an isolated pair of neutral S and Sn atoms, lowest electronic state found, head-on collision, by centre-of-mass energy
functional: scalar-relativistic Hartree-Fock
remark: not checked against measurements
r_min(E = 1000 eV): 0.573 Å
r_min(E = 3000 eV): 0.3867 Å

two-atom system of uncharged N and Ba in free space, head-on approach along the lowest potential curve found, at the stated c.m. energy
functional: scalar-relativistic CCSD(T)
remark: not checked against measurements; less sure, as one determinant describes the pair poorly
r_min(E = 3000 eV): 0.2964 Å

two-atom system of uncharged Li and I in free space, head-on approach along the lowest potential curve found, at the stated c.m. energy
functional: scalar-relativistic ωB97M-V
remark: not checked against measurements
r_min(E = 1000 eV): 0.3395 Å
r_min(E = 3000 eV): 0.2061 Å

an isolated pair of neutral Be and Bi atoms, lowest electronic state found, head-on collision, by centre-of-mass energy
functional: scalar-relativistic Hartree-Fock
remark: not checked against measurements; lacks spin-orbit coupling, which matters here
r_min(E = 1 eV): 1.984 Å
r_min(E = 3 eV): 1.798 Å
r_min(E = 10 eV): 1.484 Å
r_min(E = 30 eV): 1.168 Å
r_min(E = 100 eV): 0.862 Å

two-atom system of uncharged Hf and Au in free space, head-on approach along the lowest potential curve found, at the stated c.m. energy
functional: scalar-relativistic ωB97M-V
remark: not checked against measurements
r_min(E = 300 eV): 0.999 Å
r_min(E = 1000 eV): 0.767 Å
r_min(E = 3000 eV): 0.582 Å

an isolated pair of neutral H and Cu atoms, lowest electronic state found, head-on collision, by centre-of-mass energy
functional: scalar-relativistic MP2
remark: not checked against measurements
r_min(E = 1000 eV): 0.1585 Å
r_min(E = 3000 eV): 0.0796 Å

two-atom system of uncharged F and Sr in free space, head-on approach along the lowest potential curve found, at the stated c.m. energy
functional: scalar-relativistic PBE0
remark: not checked against measurements
r_min(E = 1 eV): 1.477 Å
r_min(E = 3 eV): 1.424 Å
r_min(E = 10 eV): 1.293 Å
r_min(E = 30 eV): 1.099 Å
r_min(E = 100 eV): 0.864 Å
r_min(E = 300 eV): 0.661 Å

an isolated pair of neutral Ag and Hf atoms, lowest electronic state found, head-on collision, by centre-of-mass energy
functional: scalar-relativistic ωB97M-V
remark: not checked against measurements
r_min(E = 300 eV): 0.953 Å
r_min(E = 1000 eV): 0.722 Å
r_min(E = 3000 eV): 0.532 Å

two-atom system of uncharged Na and Ga in free space, head-on approach along the lowest potential curve found, at the stated c.m. energy
functional: scalar-relativistic CCSD(T)
remark: not checked against measurements
r_min(E = 1 eV): 2.085 Å
r_min(E = 3 eV): 1.805 Å
r_min(E = 10 eV): 1.431 Å
r_min(E = 30 eV): 1.136 Å
r_min(E = 100 eV): 0.876 Å
r_min(E = 300 eV): 0.657 Å

two-atom system of uncharged F and Ge in free space, head-on approach along the lowest potential curve found, at the stated c.m. energy
functional: scalar-relativistic r2SCAN
remark: not checked against measurements
r_min(E = 1 eV): 1.304 Å
r_min(E = 3 eV): 1.263 Å
r_min(E = 10 eV): 1.169 Å
r_min(E = 30 eV): 1.028 Å
r_min(E = 100 eV): 0.830 Å
r_min(E = 300 eV): 0.615 Å

isolated system of two neutral magnesium atoms, head-on approach along the lowest potential curve found, at the stated c.m. energy
functional: scalar-relativistic LDA
remark: not checked against measurements
r_min(E = 1000 eV): 0.3452 Å
r_min(E = 3000 eV): 0.2112 Å

two-atom system of uncharged Cr and Se in free space, head-on approach along the lowest potential curve found, at the stated c.m. energy
functional: scalar-relativistic CCSD(T)
remark: not checked against measurements
r_min(E = 1 eV): 1.731 Å
r_min(E = 3 eV): 1.653 Å
r_min(E = 10 eV): 1.490 Å
r_min(E = 30 eV): 1.281 Å
r_min(E = 100 eV): 1.020 Å
r_min(E = 300 eV): 0.787 Å

two-atom system of uncharged Mg and Pb in free space, head-on approach along the lowest potential curve found, at the stated c.m. energy
functional: scalar-relativistic MP2
remark: not checked against measurements
r_min(E = 1000 eV): 0.567 Å
r_min(E = 3000 eV): 0.3919 Å

two-atom system of uncharged Kr and Lu in free space, head-on approach along the lowest potential curve found, at the stated c.m. energy
functional: scalar-relativistic r2SCAN
remark: not checked against measurements
r_min(E = 1000 eV): 0.678 Å
r_min(E = 3000 eV): 0.501 Å

two-atom system of uncharged Ca and Rh in free space, head-on approach along the lowest potential curve found, at the stated c.m. energy
functional: scalar-relativistic r2SCAN
remark: not checked against measurements
r_min(E = 1 eV): 1.635 Å
r_min(E = 3 eV): 1.566 Å
r_min(E = 10 eV): 1.431 Å
r_min(E = 30 eV): 1.252 Å
r_min(E = 100 eV): 1.015 Å
r_min(E = 300 eV): 0.803 Å

two-atom system of uncharged Ga and As in free space, head-on approach along the lowest potential curve found, at the stated c.m. energy
functional: scalar-relativistic Hartree-Fock
remark: not checked against measurements
r_min(E = 1 eV): 1.958 Å
r_min(E = 3 eV): 1.799 Å
r_min(E = 10 eV): 1.549 Å
r_min(E = 30 eV): 1.285 Å
r_min(E = 100 eV): 1.011 Å
r_min(E = 300 eV): 0.801 Å

two-atom system of uncharged Li and F in free space, head-on approach along the lowest potential curve found, at the stated c.m. energy
functional: scalar-relativistic Hartree-Fock
remark: not checked against measurements
r_min(E = 1 eV): 1.080 Å
r_min(E = 3 eV): 1.026 Å
r_min(E = 10 eV): 0.907 Å
r_min(E = 30 eV): 0.735 Å
r_min(E = 100 eV): 0.462 Å
r_min(E = 300 eV): 0.2941 Å

two-atom system of uncharged Mg and Y in free space, head-on approach along the lowest potential curve found, at the stated c.m. energy
functional: scalar-relativistic CCSD(T)
remark: not checked against measurements; less sure, as one determinant describes the pair poorly
r_min(E = 1 eV): 2.523 Å
r_min(E = 3 eV): 2.120 Å
r_min(E = 10 eV): 1.681 Å

two-atom system of uncharged B and Sr in free space, head-on approach along the lowest potential curve found, at the stated c.m. energy
functional: scalar-relativistic Hartree-Fock
remark: not checked against measurements
r_min(E = 1000 eV): 0.3726 Å
r_min(E = 3000 eV): 0.2244 Å

two-atom system of uncharged Sc and Sr in free space, head-on approach along the lowest potential curve found, at the stated c.m. energy
functional: scalar-relativistic LDA
remark: not checked against measurements
r_min(E = 1000 eV): 0.559 Å
r_min(E = 3000 eV): 0.3851 Å

an isolated pair of neutral Fe and Cu atoms, lowest electronic state found, head-on collision, by centre-of-mass energy
functional: scalar-relativistic LDA
remark: not checked against measurements
r_min(E = 1000 eV): 0.524 Å
r_min(E = 3000 eV): 0.3731 Å

two-atom system of uncharged Ge and Lu in free space, head-on approach along the lowest potential curve found, at the stated c.m. energy
functional: scalar-relativistic LDA
remark: not checked against measurements
r_min(E = 1 eV): 1.889 Å
r_min(E = 3 eV): 1.789 Å
r_min(E = 10 eV): 1.601 Å
r_min(E = 30 eV): 1.377 Å
r_min(E = 100 eV): 1.116 Å
r_min(E = 300 eV): 0.881 Å

two-atom system of uncharged Fe and Rb in free space, head-on approach along the lowest potential curve found, at the stated c.m. energy
functional: scalar-relativistic ωB97M-V
remark: not checked against measurements
r_min(E = 1000 eV): 0.578 Å
r_min(E = 3000 eV): 0.3999 Å

two-atom system of uncharged Cl and Ga in free space, head-on approach along the lowest potential curve found, at the stated c.m. energy
functional: scalar-relativistic PBE0
remark: not checked against measurements
r_min(E = 1 eV): 1.599 Å
r_min(E = 3 eV): 1.541 Å
r_min(E = 10 eV): 1.407 Å
r_min(E = 30 eV): 1.212 Å
r_min(E = 100 eV): 0.942 Å
r_min(E = 300 eV): 0.710 Å

isolated system of two neutral vanadium atoms, head-on approach along the lowest potential curve found, at the stated c.m. energy
functional: scalar-relativistic ωB97M-V
remark: not checked against measurements
r_min(E = 1000 eV): 0.500 Å
r_min(E = 3000 eV): 0.3345 Å

two-atom system of uncharged Ne and Al in free space, head-on approach along the lowest potential curve found, at the stated c.m. energy
functional: scalar-relativistic LDA
remark: not checked against measurements
r_min(E = 1000 eV): 0.3336 Å
r_min(E = 3000 eV): 0.2018 Å

two-atom system of uncharged Cu and Se in free space, head-on approach along the lowest potential curve found, at the stated c.m. energy
functional: scalar-relativistic ωB97M-V
remark: not checked against measurements
r_min(E = 1 eV): 1.670 Å
r_min(E = 3 eV): 1.595 Å
r_min(E = 10 eV): 1.439 Å
r_min(E = 30 eV): 1.240 Å
r_min(E = 100 eV): 0.997 Å
r_min(E = 300 eV): 0.795 Å

two-atom system of uncharged H and Ge in free space, head-on approach along the lowest potential curve found, at the stated c.m. energy
functional: scalar-relativistic LDA
remark: not checked against measurements
r_min(E = 1 eV): 1.070 Å
r_min(E = 3 eV): 1.001 Å
r_min(E = 10 eV): 0.857 Å
r_min(E = 30 eV): 0.667 Å
r_min(E = 100 eV): 0.4435 Å
r_min(E = 300 eV): 0.2887 Å

an isolated pair of neutral Ti and Bi atoms, lowest electronic state found, head-on collision, by centre-of-mass energy
functional: scalar-relativistic PBE0
remark: not checked against measurements
r_min(E = 300 eV): 0.902 Å
r_min(E = 1000 eV): 0.654 Å
r_min(E = 3000 eV): 0.4659 Å

two-atom system of uncharged Cd and Te in free space, head-on approach along the lowest potential curve found, at the stated c.m. energy
functional: scalar-relativistic LDA
remark: not checked against measurements
r_min(E = 1 eV): 2.029 Å
r_min(E = 3 eV): 1.920 Å
r_min(E = 10 eV): 1.726 Å
r_min(E = 30 eV): 1.496 Å
r_min(E = 100 eV): 1.227 Å
r_min(E = 300 eV): 0.986 Å

two-atom system of uncharged Pd and Ba in free space, head-on approach along the lowest potential curve found, at the stated c.m. energy
functional: scalar-relativistic r2SCAN
remark: not checked against measurements
r_min(E = 1000 eV): 0.724 Å
r_min(E = 3000 eV): 0.524 Å

two-atom system of uncharged Be and Sr in free space, head-on approach along the lowest potential curve found, at the stated c.m. energy
functional: scalar-relativistic ωB97M-V
remark: not checked against measurements
r_min(E = 1000 eV): 0.3441 Å
r_min(E = 3000 eV): 0.201 Å